Calculated properties

| Crystal | Space group | System | Theory | Unit cell dimension a [Å] | Lattice parameter c [Å] | Calculated density [g/cm³] | Average nearest-neighbor distance [Å] | Shortest Sn–X distance (X in the first shell) [Å] | Distance from tin to the furthest atom in its first coordination sphere [Å] |
|---|---|---|---|---|---|---|---|---|---|
| sodium zinc tin selenide Na2ZnSnSe4 | I-42m | at p = 1 GPa | DFT-HSE06 | 7.599 | 6.546 | 4.797 | 2.690 | 2.530 | 2.530 |